DFT results

| Formula | Space group | Case | Functional | Remark | Result |
|---|---|---|---|---|---|
| SiGe | P3m1, no. 156 | on the lattice of SiSn | DFT (PBEsol) | doubtful | density of states within about 0.2 eV of the Fermi level 0.056 states/eV per atom |
| W2Ta | Fmmm | on the lattice of W2Mo | DFT (PBEsol) | - | density of states within about 0.2 eV of the Fermi level 0.418 states/eV per atom; mean Fermi velocity 8.366 10⁵ m/s |
| Mn2PAs | Pmc21, no. 26 | - | LAK | - | density of states within about 0.2 eV of the Fermi level 0.568 states/eV per atom; spin polarisation near the Fermi level -18.21 %; largest spin moment on one atom 2.641 μB |
| MoTiSe2S2 | P-6m2, no. 187 | -2% biaxial strain in the (0001) plane | DFT-LDA | - | density of states within about 0.2 eV of the Fermi level 0.285 states/eV per atom |
| CuCd2O2Cl2 | I4/mmm, no. 139 | - | DFT-LDA | - | density of states within about 0.2 eV of the Fermi level 0.169 states/eV per atom |
| β-PtTi | - | - | AM05 | - | density of states within about 0.2 eV of the Fermi level 1.405 states/eV per atom; mean Fermi velocity 3.966 10⁵ m/s |
| ReSSe | - | 2D sheet, on the lattice of WSSe | r2SCAN meta-GGA | - | density of states within about 0.2 eV of the Fermi level 1.302 states/eV per atom |
| NbSi4C3Ge2 | P3m1, no. 156 | at 9 GPa | DFT (PBE) | - | density of states within about 0.2 eV of the Fermi level 0.353 states/eV per atom |
| ZrWSe4 | P-6m2, no. 187 | - | r2SCAN meta-GGA | doubtful | density of states within about 0.2 eV of the Fermi level 0.161 states/eV per atom |
| Na6ZnGe2 | C2/m | on the lattice of Na6ZnSn2 | optB88-vdW | - | density of states within about 0.2 eV of the Fermi level 0.093 states/eV per atom |
| IrMgAs2 | R3m, no. 160 | on the lattice of MgIrP2 | DFT (PBE) | - | density of states within about 0.2 eV of the Fermi level 0.486 states/eV per atom; mean Fermi velocity 5.681 10⁵ m/s |
| NbTaP2 | Imm2, no. 44 | - | DFT (PBEsol) | - | density of states within about 0.2 eV of the Fermi level 0.181 states/eV per atom; mean Fermi velocity 3.640 10⁵ m/s |
| NiLiO2 | C2/m, no. 12 | at 10 GPa | DFT (PBEsol) | - | density of states within about 0.2 eV of the Fermi level 0.604 states/eV per atom; mean Fermi velocity 1.672 10⁵ m/s; spin polarisation near the Fermi level 99.91 %; largest spin moment on one atom 0.730 μB |
| MoWCdO6 | - | 2D sheet | DFT (PBEsol) | - | density of states within about 0.2 eV of the Fermi level 0.392 states/eV per atom |
| GaInBAs3 | P3m1, no. 156 | - | WC | - | density of states within about 0.2 eV of the Fermi level 0.055 states/eV per atom |
| MnP-type NiSi | Pnma | +2% biaxial strain in the (001) plane | DFT (PBE) | - | density of states within about 0.2 eV of the Fermi level 0.262 states/eV per atom; energy relative to the unstrained cell 9.058 meV/atom; mean in-plane stress, positive in tension 5.625 GPa |
| L11 CuNi | - | - | DFT-LDA | doubtful | density of states within about 0.2 eV of the Fermi level 0.799 states/eV per atom |
| WNb3C2 | Cm, no. 8 | +0.5% uniaxial strain along [001] | SCAN | - | density of states within about 0.2 eV of the Fermi level 0.394 states/eV per atom |
| GeSSe | P3m1 | - | r2SCAN+rVV10 | - | density of states within about 0.2 eV of the Fermi level 0.103 states/eV per atom; shear modulus (Hill average) 22.28 GPa; Young's modulus (Hill average) 56.18 GPa; elastic constant C11 140.0 GPa; elastic constant C12 49.68 GPa; elastic constant C13 11.38 GPa |
| Ga3SbS4 | I4/mmm, no. 139 | - | DFT (PBEsol) | - | density of states within about 0.2 eV of the Fermi level 0.473 states/eV per atom |
| Ge7Sn | Cm, no. 8 | - | DFT (PBEsol) | doubtful | density of states within about 0.2 eV of the Fermi level 0.035 states/eV per atom |
| Pt2Ge | P63/mmc, no. 194 | at 1.5 GPa | revPBE | - | density of states within about 0.2 eV of the Fermi level 0.538 states/eV per atom |
| Al3InC3 | P-6m2, no. 187 | +1.5% uniaxial strain along [1-100], other dimensions held | DFT (PBEsol) | - | density of states within about 0.2 eV of the Fermi level 0.258 states/eV per atom; energy relative to the unstrained cell 1.955 meV/atom; uniaxial stress, positive in tension 3.193 GPa |
| 3R-NbS2 | R3m | - | r2SCAN meta-GGA | - | density of states within about 0.2 eV of the Fermi level 0.847 states/eV per atom; mean Fermi velocity 2.443 10⁵ m/s |
| FeRe2B2 | P4/mbm, no. 127 | - | r2SCAN meta-GGA | - | density of states within about 0.2 eV of the Fermi level 0.632 states/eV per atom |
| NbTaN2 | Pmm2, no. 25 | +3% biaxial strain in the (001) plane | DFT (PBE) | - | density of states within about 0.2 eV of the Fermi level 0.047 states/eV per atom; energy relative to the unstrained cell 42.48 meV/atom; mean in-plane stress, positive in tension 19.67 GPa |
| Cr2Tl | I4/mmm | +3% biaxial strain in the (001) plane | DFT (PBEsol) | - | density of states within about 0.2 eV of the Fermi level 0.998 states/eV per atom; mean Fermi velocity 2.814 10⁵ m/s; energy relative to the unstrained cell 16.05 meV/atom; mean in-plane stress, positive in tension 6.147 GPa |
| MoZr2C2N | P3m1 | - | DFT (PBEsol) | - | density of states within about 0.2 eV of the Fermi level 0.367 states/eV per atom; Drude plasma energy (mean over directions) 3.419 eV; Drude plasma energy (in the basal plane) 3.621 eV; Drude plasma energy (along c) 2.974 eV; resistivity times mean free path, ρλ (mean over directions) 16.64 10⁻¹⁶ Ω m²; resistivity times mean free path, ρλ (in the basal plane) 14.32 10⁻¹⁶ Ω m² |
| TaMoSe4 | - | sheet, -1.2% biaxial strain in its plane | DFT (PBEsol) | - | density of states within about 0.2 eV of the Fermi level 0.631 states/eV per atom; energy relative to the unstrained cell 3.812 meV/atom; mean in-plane stress, positive in tension -1.448 N/m |
| Co2IrTi | P4/mmm, no. 123 | - | DFT-LDA | - | density of states within about 0.2 eV of the Fermi level 1.059 states/eV per atom; mean Fermi velocity 3.200 10⁵ m/s |
| PbCa3 | Pm-3m, no. 221 | -0.8% uniaxial strain along [001] | DFT (PBE) | doubtful | density of states within about 0.2 eV of the Fermi level 0.297 states/eV per atom |
| LaIn | Pm-3m, no. 221 | on the lattice of ThLa | r2SCAN meta-GGA | - | density of states within about 0.2 eV of the Fermi level 0.554 states/eV per atom; mean Fermi velocity 4.283 10⁵ m/s; shear modulus (Hill average) 17.37 GPa; Young's modulus (Hill average) 44.35 GPa; elastic constant C11 44.39 GPa; elastic constant C12 27.45 GPa |